[r2SCAN meta-GGA] TaH2 (tantalum dihydride) [No. 225], (111) surface plane, 5.2 Å thick film: distance between the film's outermost nuclei = 4.167 Å, shortest distance between two atoms = 1.911 Å
[DFT (PBEsol)] CrV2Ti3C6 [No. 12]: lattice constant a = 15.34 Å, lattice constant b = 2.954 Å, lattice constant c = 5.142 Å
[HSE06 hybrid DFT] Y3Ag3Ga8 [C2/m], Sc substituting for Y (17-fold site), 1 in 6 (remark: doubtful: it includes the strain energy of another functional's geometry): substitution energy = 0.6 eV
[r2SCAN meta-GGA] AlRbS2 [No. 40], I dopant on a S site (5-fold site), 1-in-16 replacement (remark: doubtful): calculated widest gap near the Fermi level = 1.186 eV
[optB88-vdW] Cu2AgPS4 [No. 31], Mn dopant on a P site, 1-in-4 replacement (remark: doubtful): calculated widest gap near the Fermi level = 0.285 eV
[HSE06 hybrid DFT] AgNa2SbBr6 [No. 146]: calculated widest gap near the Fermi level = 2.740 eV, calculated gap between filled and empty levels = 2.740 eV
[DFT (PBEsol)] hexagonal SnNi3, (0001) surface plane, 8.4 Å thick film (remark: doubtful: the average over energy may be far from the value at the Fermi level itself, and can even change the other way): density of states within about 0.2 eV of the Fermi level = 1.202 states/eV per atom
[r2SCAN+SOC] NbTaAs2Se2 [No. 15]: density of states within about 0.4 eV of the Fermi level = 0.519 states/eV per atom
[HISS] Ag2Ti [No. 191], (10-11) surface plane, 4.5 Å thick film: calculated band gap = 0.0 eV
[PBEsol+DMFT] Ir3Co4Pt [P4mm]: largest lasting moment of a d shell in the paramagnet = 1.131 μB, largest instantaneous moment of a d shell = 1.731 μB
[DFT (PBEsol)] tetragonal chromium monoboride: lattice constant a = 2.893 Å, lattice constant c = 15.54 Å, density = 6.416 g/cm³, mean distance to the nearest neighbour = 1.953 Å, shortest distance between two atoms = 1.769 Å; vs experiment: a = 2.94, c = 15.72 Å (MoB type (low-temperature modification)), density = 6200 kg/m³ (tetragonal)
[r2SCAN meta-GGA] HgLiKF6 [No. 149], neutral K interstitial, supercell of 27 atoms (remark: doubtful: the average over energy may be far from the value at the Fermi level itself, and can even change the other way): density of states within about 0.4 eV of the Fermi level = 0.575 states/eV per atom
[HSE06+D3(BJ)] BiSbSeTe2 [No. 8] (remark: doubtful: it includes the strain energy of another functional's geometry): formation energy = -0.2 eV/atom
[r2SCAN meta-GGA] AgNi4La2P3 [No. 115]: density of states within about 0.4 eV of the Fermi level = 0.529 states/eV per atom
[DFT (PBEsol)] Y2GeCl2, neutral Cl-on-Ge antisite defect in a sheet, supercell of 45 atoms: work function = 3.9 eV
[revTPSS] SnZr2HfS8 [No. 156], Cl dopant on a S site (site 1 of 8), 1-in-24 replacement (remark: doubtful: it includes the strain energy of another functional's geometry): substitution energy = 0.0 eV
[DFT (PBEsol)] ZnTi2Zr3 [No. 123], (110) surface plane, 4.3 Å thick film: work function = 3.9 eV
[r2SCAN meta-GGA] Sr2Fe2OS2F2 [I4/mmm], neutral O vacancy, 36-atom cell: density of states within about 0.4 eV of the Fermi level = 0.198 states/eV per atom, spin polarisation near the Fermi level = -77.62 %, largest spin moment on one atom = 3.498 μB
[PET-OMat-S (machine-learned potential)] Cr2Ba3S6 [No. 167], neutral Cr vacancy (site 2 of 2), 44-atom supercell, elemental reference states (remark: not the ground state): formation energy = 3.5 eV
[r2SCAN+D3(BJ)] AlGa5P4Sb2 [No. 25]: calculated widest gap near the Fermi level = 0.679 eV, calculated gap between filled and empty levels = 0.679 eV
[PET-MAD-S 1.6 (machine-learned potential)] Nb4Ta3C7 [No. 166]: elastic constant C44 = 186.3 GPa, Poisson's ratio (Hill average) = 0.264
[optB88-vdW] MoWTa2S8 [No. 156], As dopant on a S site (site 6 of 8), 1-in-32 replacement: density of states within about 0.4 eV of the Fermi level = 0.424 states/eV per atom
[N12-SX] Mg4Ge2SnSiN8 [No. 5]: calculated band gap = 3.9 eV
[PET-OMAD-S (machine-learned potential)] CaScSn6 [P4/mmm], Ta substituting for Sc, 1 in 4: substitution energy = 2.6 eV